Within HISS+SOC, AlPSSe₃ [P1, No. 1] is found to have a conduction-band effective mass of 0.66 m_0.